First-principles data

[r2SCAN] Au12CrMg3 (space group P4/mmm): C11 = 154 GPa, C12 = 118 GPa, C13 = 116 GPa, C33 = 155 GPa, C44 = 34.0 GPa, C66 = 35.6 GPa
[HSE06] Bi4Rh2Ba3 (space group C2/m): theoretical band-gap energy = 0.00 eV
[r2SCAN] InZnMgCa (space group F-43m): interband ε2 at 0.5 eV = 17, interband ε2 at 0.75 eV = 35, interband ε2 at 1 eV = 47, interband ε2 at 1.25 eV = 58, interband ε2 at 1.5 eV = 31, interband ε2 at 2 eV = 15
[r2SCAN] Sn3Pt4LaBa2 (space group P-4m2), 119Sn nuclear gamma resonance (NGR) spectrum: mean IS (vs. CaSnO3 or SnO2) = 1.75 mm/s